At the MGGAC level, PbTiAs2O8 in C2/m, no. 12 (biaxially strained by +4.5% in the (010) plane, cell otherwise fixed) (remark: doubtful) shows an electron effective mass of 1.63 m_e.

According to r2SCAN, strontium pyroniobate in C2/m, no. 12 has a hole mass (harmonic mean over directions) of 1.981 m_e, a shear modulus (Hill average) of 21.93 GPa, a Young's modulus (Hill average) of 60.34 GPa, a Poisson's ratio (Hill average) of 0.376 and a longitudinal speed of sound in a polycrystal of 5.259 km/s.

In experiments on unstrained Mn3Pt (phase not stated), the ordered moment is 3 μB (for Mn, triangular structure, neutron diffraction). At the PBEsol level, Mn3Pt intermetallic in P-4m2, no. 115 (biaxially strained by +3% in the (100) plane) shows a density of states within about 0.4 eV of the Fermi level of 1.008 states/eV per atom, a largest spin moment on one atom of 2.879 μB, an energy relative to the unstrained cell of 8.954 meV/atom and a mean in-plane stress, positive in tension of 3.812 GPa.

According to rev-vdW-DF2, the titanium manganese sulfide TiMn2S6 in P-3m1, no. 164 has a magnetic moment of 0.64 μB/atom.